- MgPtSn2 (Cmcm): DFT-r2SCAN states at the Fermi level per eV per atom of its element (Pt 5d) 0.23, states at the Fermi level per eV per atom of its element (Sn 5s) 0.14, states at the Fermi level per eV per atom of its element (Sn 5p) 0.22